DFT results

When a lithium interstitial in cubic C (carbon) in Fd-3m, no. 227 (q = -1) is calculated with r2SCAN meta-GGA, the minimum principal value of the onsite force-constant tensor Φii of the lithium atom is 18.5 eV/Å², the middle eigenvalue of the on-site force-constant matrix of Li is 20.5 eV/Å² and the on-site spring constant k_max of lithium in the direction of greatest stiffness is 37.2 eV/Å².